Simulation summary

C2/m β-Ga$_{2}$O$_{3}$ with 2.5% Nb substitution on the Ga sublattice (9.5×10²⁰ dopants/cm³), periodic array of neutral dopants, site beside 6 O, at the undoped r2SCAN lattice, site symmetry m, no spin-orbit coupling / r²SCAN (remark: the same calculation in HSE06 missed its lab check; the band is ill-defined, so it's taken as rigid; dopant states pin the Fermi level, so the carrier count is an estimate) / E$_{F}$ − E$_{V}$ 3.813 eV / doping-induced increase in optical bandgap 0.855 eV
β-Si3N4 (space group P63/m), P on Si's site next to a vacancy of N, in its lowest form at each charge / DD-r²SCAN (remark: not checked against measurements) / P$_{min}$ (q = 0), lowest principal value of the elastic dipole tensor P$_{ij}$ (P > 0 for expansion) -18.2 eV / middle principal value of the elastic dipole tensor P$_{ij}$ at q = 0 (positive = expands the crystal) -8.3 eV / maximum eigenvalue of the elastic dipole tensor P$_{ij}$ for q = 0 (positive = expansive) 9.1 eV
surface reaction HCOOH(ad) → CHOH(ad) + O(ad) on ethylbenzene-modified Mo(110) (1.7 molecules nm⁻²), 1.75 nm² cell, PhEt: ethylbenzene / RPBE//rev-vdW-DF2 (remark: the search may have missed a lower arrangement of the layer; the clean surface's cell may differ in width) / ΔE$_{TS}$ relative to the clean surface (gas-phase reference for both) 0.30 eV
Si atom adsorbed on the Si termination of CsCl-type RuSi(111), ideal cut, lowest-energy termination / r²SCAN (remark: this method missed its lab check on pure metals' adatoms; this ideal face wouldn't be stable in equilibrium) / diffusion barrier E$_{m}$ 0.90 eV
a-SiO$_{2}$ slab with 4.1 surface OH per nm², reaction O-H* + Ru(tmm)(CO)3 → O-Ru(CO)3(tmm·H)* (Ru(tmm)(CO)3 = tricarbonyl(trimethylenemethane)ruthenium) at a full inhibitor layer of 2,2,6,6-tetramethyl-3,5-heptanedione (enol) (bound by Hthd + OH* → C11H19O2* + H2O; 1.4 per nm²), less one molecule per cell,, 1.45 nm² cell, gas at 10 Pa / transition-state theory on ωB97M-V//r²SCAN+rVV10 (remark: not checked against measurements; one patch of a glass that a learned potential made; the slab has a lower form; with estimated vibrations) / Arrhenius activation energy for reaction from the adsorbed state (250 °C) 1.05 eV / decadic logarithm of the rate coefficient in s⁻¹ for reaction out of the adsorbed state at 250 °C 2.1 / log10(k_−1/s⁻¹) for the reverse step at 250 °C 1.6 / log10 of forward reaction events per site per second at 250 °C, disregarding the reverse reaction -3.9
aqueous cleavage of the Si-N bond of Si(OSi(OH)3)(OH)2-NHSiH3 (a cluster model of nitride with silica on it) by OH⁻, 3 further explicit waters, etchant at 1 mol/L, associative path / PBE0-D3(BJ)/SMD//B3LYP-D4 (remark: this method missed its lab check) / free energy of the pre-reaction complex with respect to the isolated reactants at 25 °C -31.2 kJ/mol / ΔG‡(TS1) vs. separated reactants (Si–O formation + H transfer, 25 °C) 22.2 kJ/mol / relative Gibbs energy of intermediate 1 (adduct, 25 °C, separated reactants = 0) 4.3 kJ/mol / G(TS2) − G(separated reactants) for H transfer at 25 °C 28.8 kJ/mol / G(INT2, adduct) − G(separated reactants) at 25 °C 3.4 kJ/mol / free energy of the product complex with respect to the isolated reactants at 25 °C -54.0 kJ/mol
freestanding (101)-oriented tetragonal HfO$_{2}$ (P42/nmc) thin film with a thickness of 6 cation layers, indexed on a 3.6 × 3.6 × 5.2 Å cell, bare, doped with 2 Sc for Hf and 1 O vacancy per 45 Å² cell, dopants in the middle layers / r²SCAN+rVV10 (remark: not checked against measurements; includes the doped film's leaving its phase) / average effective coordination number (ECN) of scandium atoms 6.55 / mean Sc bond distance 2.157 Å / avg. Sc partial charge (Bader) 2.13 e / Sc–Sc nearest-neighbour separation 4.97 Å / shortest Sc–V_O distance 2.26 Å / avg. bond-vector change (far from dopants) 0.52 Å
tetragonal BaTiO3 (space group P4mm), interstitial Ni / r²SCAN with HSE06 band edges (remark: the perfect host is probably unstable at 0 K; not converged with the cell's size; a lower state may be missing; less sure for a partly filled d or f shell; the host's gap is unsure) / charge-state transition level (+3/+4) referenced to the VBM 0.42 eV / charge-state transition level (+3/+4) under the CBM 2.89 eV
ZrO$_{2}$ in the tetragonal P42/nmc phase with 6.25% aluminum and 6.25% tantalum substitution on the cation sublattice, clamped to the polar phase's (001) plane at -2% biaxial strain, in its own lowest orientation, one quasi-random Zr28Al2Ta2O64 cell / r²SCAN (remark: not checked against measurements; the tetragonal cell is distorted, and is tetragonal only on average) / short lattice constant of the pseudocubic cell 4.930 Å / median of the three pseudocubic lattice parameters 5.130 Å / longest pseudocubic lattice constant 5.189 Å
m-hafnium(IV) oxide, O$_\text{i}$–Ti$_\text{Hf}$ complex, charge 0, on the O site with 3 Hf at 2.04 to 2.14 Å, atom: Ti with 7 O at 1.89 to 2.38 Å, part of the defect / PBEsol ΔSCF on r²SCAN geometries (remark: such values missed their lab check, which had only other elements) / Ti 2p XPS chemical shift vs. Ti on the Hf site (q = 0) -0.04 eV
Si-Br cleavage reaction between the HF$_{2}$⁻ anion and halogen-etched silicon in aqueous media (cluster model: SiH(SiH$_{3}$)$_{2}$-Br), 3 further explicit waters, etchant at 1 mol/L, associative path / PBE0-D3(BJ)/SMD//B3LYP-D4 (remark: this method missed its lab check) / largest free energy barrier at 25 °C measured from the reactants or any preceding minimum 65.4 kJ/mol / log10 of the Eyring rate constant per bond (s⁻¹) at 25 °C and 1 M etchant 1.3
low-density a-InGaZnO$_{4}$ (ρ = 5.24 g/cm³), O atom (bonded to 1 In, 1 Ga and 1 Zn; 2.95 Å from the defect) at an O vacancy (charge +2; the missing O was bonded to 2 Ga and 2 Zn; nearest metals Zn at 1.8 Å, Zn at 2.5 Å, Ga at 2.5 Å, Ga at 2.6 Å and Zn at 3.5 Å) / HSE06 on r²SCAN geometries (remark: such values missed their lab check; a learned potential made the glass; includes a lasting rearrangement of the glass) / C_Q(¹⁷O) 4.82 MHz
germanium-doped ZrO$_{2}$ in the polar Pca2_1 phase, Ge on 6.25% of cation sites, (111) film at -2% biaxial strain, one quasi-random Zr30Ge2O64 cell / r²SCAN (remark: not checked against measurements) / mean strain-clamped static permittivity, electronic plus ionic 30.3 / static relative permittivity ε$_{r}$ along the film normal at constant strain 33.6 / mean electronic dielectric constant 4.96 / static dielectric constant along the long a axis at fixed strain 20.2 / ε$_{22}$(0), electronic plus ionic, at fixed strain 29.6 / static dielectric constant parallel to the polarization axis c at constant strain 41.0
aqueous cleavage of the Si-C bond of Si(OH)3-CH2OH (a cluster model of a low-k film, as made or after a plasma) by F⁻, 3 further explicit waters, etchant at 1 mol/L, associative path / DLPNO-CCSD(T)/CBS//B3LYP-D4 plus ωB97M-V/SMD solvation (remark: this method missed its lab check) / free energy of the pre-reaction complex with respect to the isolated reactants at 25 °C 17.2 kJ/mol / ΔG‡(TS1) vs. separated reactants (Si–F formation, 25 °C) 39.1 kJ/mol / ΔG(INT) vs. separated reactants (adduct, 25 °C) 23.7 kJ/mol / Gibbs energy at 25 °C of the second transition state, where the Si–C bond is cleaved and hydrogen is transferred, referenced to infinitely separated reactants 139.5 kJ/mol / free energy of the product complex with respect to the isolated reactants at 25 °C -89.6 kJ/mol
reaction Ta(CH3)* → Ta* + CH3* on N-terminated ε-TaN(10-11) / r²SCAN+rVV10//rev-vdW-DF2 (remark: the same calculation in rev-vdW-DF2 missed its lab check) / activation barrier relative to the adsorbed reactant 1.11 eV
tantalum(IV) carbide (space group Fm$\bar{3}$m, cubic), Co$_\text{C}$ defect, rich limits set by the pure elements or spontaneous vacancies, ignoring other compounds / RPBE on r²SCAN geometries (remark: not checked against measurements) / solution energy of Co under Ta-rich conditions, relative to bulk Co 2.51 eV / solution energy of Co under C-rich conditions, relative to bulk Co 2.92 eV